Calculated properties

At the PBEsol on HSE06 geometries level, C on O's site in monoclinic HfO2 (space group P21/c) (charge +3, spin 1/2, on the O site with 3 Hf at a mean 2.08 Å, about C1 symmetry, nucleus: Hf with 7 O at 2.07 to 2.20 Å, 2.91 Å from the atom with the most spin) shows a net unpaired spin inside the atomic Voronoi polyhedron of 0.011 electrons.

At the r²SCAN+rVV10 level, tetragonal (P42/nmc) HfO2 with La on 12.5% of the cation sites and Mo on 6.25% of the cation sites (stress-free, one quasi-random Hf26La4Mo2O64 cell) (remark: the tetragonal cell is distorted, and is tetragonal only on average) shows an effective coordination number of O of 3.0 and an average first-shell bond length of O of 2.110 angstrom.